- Cu2GaScTe4 in I-4: GGA-PBEsol density ρ 5.552 g cm⁻³, average nearest-neighbor distance 2.597 angstrom, a-axis length 6.048 angstrom, unit cell dimension c 12.30 angstrom, average Sc-site bond length (4 nearest neighbors) 2.776 angstrom
- BaBO3 in P1: GGA-PBEsol density ρ 4.209 g cm⁻³, average nearest-neighbor distance 1.622 angstrom, a-axis length 3.913 angstrom, cell parameter along the b axis 5.353 angstrom, unit cell dimension c 7.947 angstrom, mean distance between the O site and its first-shell neighbors 1.396 angstrom
- TiMo5Pt2 in P-4m2: r²SCAN density ρ 12.27 g cm⁻³, average nearest-neighbor distance 2.542 angstrom, a-axis length 4.988 angstrom, unit cell dimension c 4.994 angstrom, average Ti-site bond length (14 nearest neighbors) 2.901 angstrom
- Pd5In in Cmmm, #65: r²SCAN density ρ 11.49 g cm⁻³, average nearest-neighbor distance 2.774 angstrom, a-axis length 3.949 angstrom, cell parameter along the b axis 11.77 angstrom, unit cell dimension c 4.025 angstrom, average In-site bond length (12 nearest neighbors) 2.810 angstrom